Simulation summary

[r2SCAN ΔSCF on r2SCAN+rVV10 geometries] bare (0001)-oriented β-Si3N4 surface, N atom (in C10H29N5Ta; bonded to 2 C and Ta, and to Si of the surface; N-C 1.48 to 1.49 Å, N-Ta 2.58 Å, N-surface Si 1.80 Å) of reacted Ta(NMe2)5 (split into C8H23N4Ta (on N and Si), H (on N) and C2H6N (on Si)), coverage 0.67 per nm² (remark: its lab check passed, but had no case like this; the surface is metastable, as it has a lower form; other products may be lower): core-level N 1s binding energy (from the vacuum level of the adsorbate-free surface, calibrated to one measured line) = 404.87 eV, core-level N 1s binding-energy shift (relative to the substrate's own line) = 2.24 eV, initial-state part of the N 1s shift (relative to the substrate's own line) = 2.11 eV, final-state (screening) part of the N 1s shift (relative to the substrate's own line) = 0.13 eV